Computed values

Formula, System, Method, Remark, Result
the gas-phase dissociative electron attachment e⁻ + TaCl(NMe2) → Ta(NMe2) + Cl⁻, -, r2SCAN-D4//ωB97X-D3(BJ), not checked against measurements; a ground state's spin is unsure, thermochemical threshold at 0 K 1.61 eV
the gas-phase reaction InCl2(NHEt) → InCl2 + NHEt, -, a collision-limit estimate on PBE0-D3(BJ), not checked against measurements, "maximum possible log10 k∞ at 200 °C, k∞ in s⁻¹ -7.8; maximum possible log10 k∞ at 300 °C, k∞ in s⁻¹ -3.1; maximum possible log10 k∞ at 400 °C, k∞ in s⁻¹ 0.2"
"dried amorphous SiO2, with strained, exposed Si and 1.4 free OH per nm²", "reaction HfCl4 → HfCl3* + Cl* at a full inhibitor layer of butanethiol (bound by BuSH → C4H9S* + H*; 0.7 per nm²), 1.45 nm² cell", optB88-vdW//r2SCAN+rVV10, "not checked against measurements; from a constrained structure, not a true saddle; one patch of a glass that a learned potential made; the slab has a lower form", "energy of the transition state with respect to the separated reactants -0.95 eV; barrier height measured from the adsorbed state 0.10 eV; change in transition-state energy on inhibition, inhibited minus uninhibited, most favourable site on each surface -0.09 eV"
Ta(NH)Br2(ads) → Ta(NH)Br(ads) + Br(ads) on ε-TaN(10-11) (N termination), -, harmonic transition-state theory on RPBE//rev-vdW-DF2, the saddle is mainly another motion than the bond's breaking, "lg(k_fwd/s⁻¹) at 200 °C 5.7; lg(k_fwd/s⁻¹) at 300 °C 6.9; lg(k_fwd/s⁻¹) at 400 °C 7.7; lg(k_rev/s⁻¹) at 300 °C, site-normalised, unit coverages 4.4"